{"formula": "MgRh2Al", "sg": "#123", "xc": "r2SCAN", "V/N [Å3/atom]": 13.9}